We ran G0W0 from r²SCAN on wolframite indium tantalate (gap: G0W0, wavelength: 589, thickness: 500) and found that its theoretical band gap by G0W0 to which the spectrum is moved is 5.73 eV.